We ran r²SCAN+rVV10 on InGaAsP (space group R3m) and found that its enthalpy of formation is -0.34 eV per atom.
We ran r2SCAN on AgInAl4Te8 (space group C2) and found that its enthalpy of formation is -0.51 eV per atom.
We ran r2SCAN on MnTa2O6 (space group P42/mnm) and found that its enthalpy of formation is -2.89 eV per atom.
When Sc3CO2 (space group Immm) is calculated with r2SCAN, the enthalpy of formation is -2.56 eV per atom.